First-principles data

With HSE06 ΔSCF on r2SCAN+rVV10 geometries, we obtain for a surface Y atom (bonded to 5 O, and to Cl of the adsorbate; 1.2 Å below the adsorbate-free surface's top heavy atom) beside reacted MoO2Cl2 (split into ClMoO2 (on O and Y) and Cl (on Y)) on hydroxylated (111)-oriented slab of bixbyite Y$_2$O$_3$ with 3.1 bridged OH groups per nm² (coverage 0.52 × 10¹⁴ cm⁻²) (remark: its lab check passed, but had no case like this; other products may be lower; less sure for a transition metal in a compound) a core-level Y 3d5/2 binding-energy shift (relative to the substrate's own line) of 0.16 eV.